Computed values

Hg3Te2F2 (I213) was studied in r²SCAN (remark: without LO-TO splitting), where its ω_max(Γ) equals 184 cm^-1.